Formula & Space group & Method & Refractive index for 589 nm light polarised at an angle of 15° to the a-axis & Refractive index n$_{b}$ at 589 nm & Refractive index n for 589 nm light polarised at 20° to the c axis \\
\hline
Ba1 Mn1 O8 S2 & No. 12 & r²SCAN+U shifted to the HSE06 gap & 1.62 & 1.63 & 1.65 \\